[rev-vdW-DF2] inward diffusion of F at the Ir(111) surface, the most weakly bound atom of an adsorbed layer of 10.3 F atoms/nm² (6 per cell), with the others left on the surface, from its most stable site on the surface to that 2.15 to 4.3 Å deep (remark: not checked against measurements; rough, as the saddle is mainly a motion of other atoms; the saddle leads to a state with a displaced host atom): zero-point vibrational energy (ZPVE) correction to the barrier height = -0.01 eV